Simulation summary

chalcopyrite CdP<sub>2</sub>Si / DFT-r2SCAN / cell volume per atom: 21 A^3/atom
orthorhombic Mg<sub>2</sub>S<sub>4</sub>Ti [Cmmm], start: r²SCAN / derived from G0W0@r²SCAN / computed absolute difference between the G0W0 band gap and 1.7 eV: 0.09 eV